Calculated properties

(110)-oriented ReSTe surface in F-43m, no. 216, 8.8 Å thin film by PET-OMAD-S (machine-learned potential) => surface energy 1.22 J/m²
YGa2 in P6/mmm, (11-20) surface, 6.4 Å film by GGA-PBE => surface energy 1.17 J/m²
(100)-oriented Ni₂ScSi₂ surface in I4/mmm, no. 139, 5.7 Å thin film by PET-OMat-S (machine-learned potential) => surface energy 1.80 J/m²
(110)-oriented GeCo surface in Pm-3m, no. 221, 10.4 Å thin film by PET-OMat-S (machine-learned potential) => surface energy 0.55 J/m²
(010)-oriented W₃V surface in Cmmm, no. 65, 8.9 Å thin film by DFT-LDA (remark: doubtful: it includes the strain energy of another functional's geometry) => surface energy 3.73 J/m²
(110)-oriented NiRu₃ surface in Cmc2₁, no. 36, 13.5 Å thin film by r²SCAN (remark: doubtful: it includes the strain energy of another functional's geometry) => surface energy 3.22 J/m²
(111)-oriented Cs₂GeI₆ surface in Fm-3m, no. 225, 19.6 Å thin film by MACE-MPA-0+D3(BJ) (machine-learned potential) => surface energy 0.15 J/m²
(110)-oriented sodium bismuthide surface in Fm-3m, no. 225, 10.8 Å thin film by DFT-LDA (remark: doubtful: it includes the strain energy of another functional's geometry) => surface energy 0.44 J/m²
(100)-oriented α-cristobalite silica surface, 10.2 Å thin film by LAK (remark: doubtful: it includes the strain energy of another functional's geometry) => surface energy 2.17 J/m² [observed: SiO2 (phase not stated): mean surface energy 0.307 J/m² (silica)]
(0001)-oriented hcp copper surface in P6₃/mmc, no. 194, 16.5 Å thin film by MEAM (force field) => surface energy 1.15 J/m² [observed: Cu (Fm-3m): mean surface energy 1.67 J/m² (near melting point)]
WMo in Cmmm, (100) surface, 7.9 Å film by GGA-PBEsol (remark: doubtful: it includes the strain energy of another functional's geometry) => surface energy 4.09 J/m²
(100)-oriented NiYSi₃ surface in Cmmm, no. 65, 7.8 Å thin film by r²SCAN (remark: doubtful: it includes the strain energy of another functional's geometry) => surface energy 1.57 J/m²
rutile SnO2 in P42/mnm, (001) surface, 8.0 Å film by GGA-PBEsol => surface energy 2.07 J/m²
(0001)-oriented beta-silicon nitride surface in P6₃/m, no. 176, 4.4 Å thin film by WC => surface energy 3.13 J/m² [observed: Si3N4 (phase not stated): mean surface energy 1.8 J/m² (clean powder)]
LaAuGe in P63mc, (11-20) surface, 4.5 Å film by GGA-PBEsol => surface energy 1.25 J/m²
(100)-oriented Ni₂BaAsP surface in I4mm, no. 107, 4.0 Å thin film by GGA-PBEsol => surface energy 0.85 J/m²
(100)-oriented Mg₅Se₂Te₃ surface in C2/m, no. 12, 9.2 Å thin film by PBEsol+D3 (remark: doubtful: it includes the strain energy of another functional's geometry) => surface energy 0.70 J/m²
(11-20)-oriented CdHgSe₂ surface in P3m1, no. 156, 4.4 Å thin film by GGA-PBE => surface energy 0.13 J/m²
RhAl3 in Pm-3m, (111) surface, 8.9 Å film by DFT-LDA (remark: doubtful: it includes the strain energy of another functional's geometry) => surface energy 0.92 J/m²
(0001)-oriented Hf₃Sc surface in P6₃/mmc, no. 194, 10.1 Å thin film by rVV10 (remark: doubtful: it includes the strain energy of another functional's geometry) => surface energy 1.81 J/m²
WMoSi4 in I41/amd, (001) surface, 7.8 Å film by GGA-PBEsol => surface energy 2.65 J/m²
(100)-oriented zirconium titanate surface in Pmn2₁, no. 31, 3.9 Å thin film by GGA-PBEsol => surface energy 0.44 J/m²
(11-20)-oriented GaInSbAs surface in R3m, no. 160, 6.5 Å thin film by DFT-LDA (remark: doubtful: it includes the strain energy of another functional's geometry) => surface energy 0.67 J/m²
(10-10)-oriented PtRh surface in R-3m, no. 166, 4.7 Å thin film by GGA-PBE (remark: doubtful: it includes the strain energy of another functional's geometry) => surface energy 1.97 J/m²
FeAs2 in Pnnm, (010) surface, 18.0 Å film by GGA-PBE (remark: doubtful) => surface energy 1.28 J/m²
(11-20)-oriented PtCo surface in R-3m, no. 166, 8.0 Å thin film by DFT-LDA => surface energy 2.62 J/m²
(100)-oriented In₃AsSb₂ surface in I-4m2, no. 119, 6.8 Å thin film by PET-OMat-S (machine-learned potential) => surface energy 0.39 J/m²
(100)-oriented Ti₂CSi surface in P2₁/m, no. 11, 14.0 Å thin film by GGA-PBE => surface energy 1.37 J/m²
(11-20)-oriented aluminum nitride surface, 6.3 Å thin film by vdW-DF-C09 => surface energy 2.79 J/m²
(110)-oriented MoSi2-type PdTi₂ surface in I4/mmm, no. 139, 11.0 Å thin film by PET-OMAD-S (machine-learned potential) => surface energy 1.93 J/m²
(110)-oriented dinickel silicide surface in Fm-3m, no. 225, 16.9 Å thin film by MACE-MPA-0 (machine-learned potential) => surface energy 1.59 J/m²
(100)-oriented NiTiGe₂ surface in Pmn2₁, no. 31, 7.7 Å thin film by PET-OMat-S (machine-learned potential) => surface energy 1.09 J/m²